{"compound": "BaTaS3", "space_group": "P63/mmc", "system": "neutral S vacancy, supercell size: 30 atoms, reference: pure elements", "method": "PET-MAD-S 1.6 (machine-learned potential)", "formation energy E_f [eV]": 3.06}
{"compound": "ZrTi2O", "space_group": "Cmmm", "system": "neutral Ti vacancy, 32-atom cell, from the pure elements", "method": "SevenNet-l3i5 (machine-learned potential)", "formation energy E_f [eV]": 1.73}
{"compound": "AgAu7", "space_group": "Fm-3m", "system": "neutral Au vacancy (next to 2 Ag and 10 Au), Ag-rich environment, 32 atoms per supercell", "method": "DFT-PBE", "formation energy E_f [eV]": 0.47}
{"compound": "zinc-blende AlN", "system": "neutral H in an interstitial position, N-rich environment, 32 atoms per supercell", "method": "DFT-PBEsol", "formation energy E_f [eV]": 2.83}
{"compound": "ordered Mg0.2Zn0.8O", "space_group": "R3m", "system": "neutral Zn vacancy (site 2 of 4), supercell size: 30 atoms, reference: pure elements", "method": "MACE-MPA-0 (machine-learned potential)", "formation energy E_f [eV]": 4.87}
{"compound": "Li7Mg", "space_group": "P-6m2", "system": "neutral H interstitial, 48-atom cell, Mg-rich", "method": "SevenNet-0 (machine-learned potential)", "formation energy E_f [eV]": -0.58}
{"compound": "ordered In0.5Al0.5N", "space_group": "I-42d", "system": "neutral O in an interstitial position, supercell size: 32 atoms, reference: pure elements", "method": "DFT (LDA)", "formation energy E_f [eV]": 0.50}
{"compound": "SiC", "space_group": "I-4m2", "system": "neutral O interstitial, under +1% of biaxial strain in the (001) plane, 32-atom cell, Si-rich", "method": "DFT-PBE", "formation energy E_f [eV]": 1.16}